[HISS] interstitial H near the interface of SiO2 on relaxed Si0.75Ge0.25(001), 0.2 Å into the Si0.75Ge0.25 from interface 1, bonded to 2 Si at charge +1, bonded to 1 Si at charge -1 (remark: one site in one model; shallow levels aren't counted; its depth differs with its charge): stable charge state q at EF = EV (Si0.75Ge0.25) = 1 e, stable charge state for the Fermi level at the Si0.75Ge0.25 conduction band minimum = -1 e
[HISS] a Si vacancy near the interface of HfO2/SiO2 on Si0.75Ge0.25(001) strained to Si, 7.3 Å into the Si0.75Ge0.25 from interface 4, the lower (001) face of Si0.75Ge0.25 against SiO2, at a site bonded to 1 Ge + 3 Si (remark: one site in one model; shallow levels aren't counted; a nearby site is lower; a lower state of another sort isn't counted; includes a wider rearrangement of the stack; the carrier is trapped on other atoms nearby): stable charge state q at EF = EV (Si0.75Ge0.25) = 1 e, stable charge state for the Fermi level at the Si0.75Ge0.25 conduction band minimum = -2 e